crystal; symmetry; system; method; remark; result
PtRh₃Mn; No. 11; -; DFT (r2SCAN); "not the ground state; without LO-TO splitting"; highest zone-center phonon 237 cm⁻¹
CrB; No. 63; -; optB86b-vdW; -; "density of states within about 0.2 eV of the Fermi level 0.669 states/eV per atom; mean Fermi velocity 3.372 10⁵ m/s"
GaAsO₄(110) surface; No. 20; 5.0 Å thick; DFT (LDA); -; ionization energy 8.7 eV
ZnNiPt₂; No. 139; -; WC; -; calculated band gap 0.0 eV